Simulation summary

| formula | space group | system | theory | remark | result | expt. |
|---|---|---|---|---|---|---|
| tetragonal hafnium(IV) oxide(100) slab | - | thickness t = 7.1 Å | revPBE | - | electron affinity 1.69 eV | HfO2 (phase not stated): electron affinity = 2.5 eV |
| NiFe(100) slab | Pmmn, #59 | thickness t = 3.8 Å | MEAM (force field) | - | surface energy 2.20 J/m2 | - |
| AgTe2Se | I4/mmm, #139 | - | r²SCAN+D4 | - | volume 25.5 Å³/atom | - |
| Mg5Al2 | C2/m, #12 | - | PET-MAD-S 1.6 (machine-learned potential) | - | bulk modulus 47 GPa | - |
| FeSi-type ruthenium monosilicide(001) slab | P2_13, #198 | thickness t = 11.8 Å | MACE-MPA-0 (machine-learned potential) | - | surface energy 2.04 J/m2 | - |
| GeSi3 | P3m1 | As substituting for Ge (next to 1 Ge and 3 Si), 1 in 9 | DFT (LDA) | doubtful | net spin moment of the cell 0.001 μB; largest spin moment on one atom 0.000 μB | - |
| PtPdTe4 | P21/c | - | LAK | doubtful: it includes the strain energy of another functional's geometry | formation energy -0.17 eV/atom | - |
| Zn6SeS2Te3 | P31m | Li substituting for Zn (next to 2 S, 1 Se and 1 Te), 1 in 18 | DFT-PBEsol | - | lattice constant a 7.014 Å; lattice constant c 6.734 Å; mean distance from the doped site to its 4 nearest neighbours 2.555 Å; change in volume per atom -0.346 % | - |
| w-boron nitride(11-20) slab | P6_3mc, #186 | thickness t = 7.7 Å | DFT-PBEsol | - | electron affinity 2.77 eV | BN (cubic, F-43m): electron affinity = -0.3 eV |
| Na4ClF3 | Pm-3m, #221 | - | DFT-PBEsol | doubtful: the cell and its end members may not have kept one structure | energy of mixing from NaF and NaCl in the Fm-3m structure 119.4 meV/atom | - |
| HfZrN2(110) slab | P4/mmm, #123 | thickness t = 9.0 Å | rVV10 | - | work function 2.78 eV | - |
| BiRuO3 | R3c, #161 | neutral Ru vacancy defect, 30-site supercell, all Δμ = 0 relative to the elemental phases | DFT-PBEsol | - | formation energy -0.40 eV | - |
| WMo3N2(010) slab | Imm2, #44 | thickness t = 8.5 Å | DFT-PBE | - | mean distance to the nearest neighbour 2.081 Å; distance between the film's outermost nuclei 6.726 Å; shortest distance between two atoms 2.004 Å | - |
| LiAg2 | P-3m1, #164 | - | DFT-PBEsol | - | lowest optical phonon at the zone centre (negative if imaginary) 58.08 cm⁻¹ | - |
| Sr2CaPbO | P4/mmm, #123 | - | MACE-MPA-0 (machine-learned potential) | - | formation energy -1.54 eV/atom | - |
| W3MoGeSi7 | Pm | neutral Si vacancy (site 6 of 7), 24-atom cell | DFT-PBEsol | - | density of states within about 0.4 eV of the Fermi level 0.380 states/eV per atom | - |